Calculated properties

rock-salt CeSb | optPBE-vdW | calculated band gap 0.0 eV [measured: band gap 0 eV (a metal, no gap)]
LuFe4Ge2 (P42/mnm), (100) surface, 3.5 Å film | HSE06 hybrid DFT | calculated band gap 0.0 eV